Simulation summary

a mean-field microkinetic model on r2SCAN+rVV10//rev-vdW-DF2 (worse than guessing on published processes) predicts that thermal ALD of Cu on Cu(111) from [CuCl]3, then (CH3)2NNH2 (doses: 10 Pa for 2 s then 100 Pa for 10 s, with 5 s purges) (remark: this model missed its lab check; growth may be false or begin too cold, as the functionals may put it too far downhill; self-limited growth) has a net growth per cycle (GPC) of Cu at 400 °C of 2.5 atoms/nm².